Simulation summary

Calculations on Sr2Pd2Au2As2BiSb in Imma, No. 74 with r2SCAN+SOC (remark: doubtful: it includes the strain energy of another functional's geometry) yield a mixing enthalpy with respect to P4/nmm SrPdAuAsSb and P4/nmm SrPdAuAsBi of -5.559 meV/atom.